Computed values

Task: estimate the DFT-r2SCAN result for cubic perovskite barium lithium hydride.
Answer: density 3.83 g/cm³, energy above competing phases -58 meV/atom and cohesive energy 2.75 eV/atom
In experiments on it, the density is 3.756 g/cm³ (perovskite, X-ray powder diffraction).

Task: estimate the DFT-r2SCAN result for Ta4HgTe2 (I4/mmm).
Answer: density 12.15 g/cm³, energy above competing phases 22 meV/atom, cohesive energy 5.47 eV/atom and states at Fermi level 0.63 per eV per atom

Q: What does DFT-r2SCAN give for Sc2Zr4GeSe12 (C2/m)?
A: The density is 4.89 g/cm³, the energy above competing phases is 31 meV/atom and the cohesive energy is 4.93 eV/atom.

Task: estimate the DFT-r2SCAN result for LaAg2Cd8Tl (I4_1/amd).
Answer: density 9.06 g/cm³, energy above competing phases 32 meV/atom, cohesive energy 1.87 eV/atom and states at Fermi level 0.26 per eV per atom

Q: What does revTPSS give for Pd5Tl3 (Pmma)?
A: The density is 13.24 g/cm³ and the states at Fermi level is 0.35 per eV per atom.

Q: What does DFT-PBEsol give for Lu2Sc3O7 (C2/m)?
A: The density is 7.28 g/cm³, the energy above competing phases is 15 meV/atom and the states at Fermi level is 0.10 per eV per atom.

Task: estimate the DFT-r2SCAN result for W2Si (Fddd).
Answer: density 15.18 g/cm³, energy above competing phases 1 meV/atom and states at Fermi level 0.39 per eV per atom

Q: What does DFT-r2SCAN give for scheelite-type silver metaperiodate?
A: The density is 5.82 g/cm³, the energy above competing phases is 137 meV/atom and the cohesive energy is 2.71 eV/atom.
Measurements on it find a density of 5.57 g/cm³.

Task: estimate the DFT-r2SCAN result for Sr3SbBr3 (Pmma).
Answer: density 3.85 g/cm³, energy above competing phases 24 meV/atom and cohesive energy 3.71 eV/atom

Task: estimate the DFT-r2SCAN result for Hf12PbGe5C6 (P-62m).
Answer: density 11.91 g/cm³, energy above competing phases 56 meV/atom, cohesive energy 6.86 eV/atom and states at Fermi level 0.33 per eV per atom

Q: What does DFT-r2SCAN give for Zr2O (P-3m1)?
A: The density is 6.82 g/cm³, the cohesive energy is 6.64 eV/atom and the states at Fermi level is 0.28 per eV per atom.

Q: What does r2SCAN+rVV10 give for LiNiCuSn (F-43m)?
A: The density is 7.56 g/cm³, the energy above competing phases is 72 meV/atom, the cohesive energy is 3.71 eV/atom and the states at Fermi level is 0.38 per eV per atom.